Simulation summary

formula & space group & case & functional & result & measured \\
\hline
chalcopyrite CuInS$_{2}$ & I$\bar{4}$2d & (110) surface, t$_{film}$ = 3.9 Å & DFT-PBEsol & ionization energy 5.32 eV & CuInS2 (I-42d): ionisation energy 5.05 eV \\
cubic SrF$_{2}$ & Fm$\bar{3}$m & strontium-site indium, 1-in-8 replacement & mBJ & calculated largest E$_{g}$ near the Fermi energy 5.098 eV; calculated energy gap between occupied and unoccupied states 2.252 eV & - \\